First-principles data

We ran RPBE on r2SCAN geometries on Fe solute in Zr (space group P6₃/mmc, No. 194) (remark: the same calculation in r2SCAN missed its lab check on differences between solutes) and found that its equilibrium activation energy of diffusion by vacancies, from its most stable site is 2.68 eV.
When Au solute in Hf (space group P6₃/mmc, No. 194) is calculated with r²SCAN (remark: this method missed its lab check on differences between solutes), the equilibrium activation energy of diffusion by vacancies, from its most stable site is 3.20 eV.
We ran RPBE on r2SCAN geometries on Ag solute in Os (space group P6₃/mmc, No. 194) (remark: the same calculation in r2SCAN missed its lab check on differences between solutes) and found that its equilibrium activation energy of diffusion by vacancies, from its most stable site is 5.48 eV.
When Cd solute in W (space group Im-3m, No. 229) is calculated with PBEsol on r2SCAN geometries (remark: the same calculation in r2SCAN missed its lab check on differences between solutes), the equilibrium activation energy of diffusion by vacancies, from its most stable site is 4.72 eV.